Computed values

At the PBEsol level, the hop of a single Cr impurity into an adjacent Al vacancy in cubic Al (No. 225) (2.83 Å hop along (0, 0.5, 0.5) in fractional coordinates) (remark: not checked against measurements) shows a saddle-point energy relative to the initial state of 1.25 eV. According to PBEsol, the hop of a single Mo impurity into an adjacent Cu vacancy in cubic Cu (No. 225) (2.53 Å hop along (0, 0.5, 0.5) in fractional coordinates) (remark: not checked against measurements; not relaxed in its magnetic state) has a saddle-point energy relative to the initial state of 0.69 eV. At the RPBE level, the hop of a single Rh impurity into an adjacent Ru vacancy in hexagonal Ru (No. 194) (2.7 Å hop along (1, 1, 0) in fractional coordinates) (remark: not checked against measurements) shows a saddle-point energy relative to the initial state of 2.04 eV.